Calculations on an O atom (bonded to 1 In and 2 Ga at 1.82 to 2.27 Å) in low-density amorphous structure of InGaZnO4 at 4.75 grams per cubic centimetre (defect-free, melt-quenched sample 5) with LAK on r2SCAN geometries (remark: such values missed their lab check; a learned potential made the glass) yield a C_Q(¹⁷O) of 4.23 MHz.